{"formula": "amorphous SiO2 film surface with an areal OH density of 4.1/nm²", "case": "reaction OH* + nPrCOOH → C4H7O2* + H2O (nPrCOOH = butanoic acid), A = 1.45 nm² per cell", "xc": "r2SCAN+rVV10", "remark": "one patch of a glass that a learned potential made; the slab has a lower form", "net Bader charge of the reacting Si atom at the TS [e]": 3.36, "net Bader charge of the reacting H atom at the TS [e]": 0.66}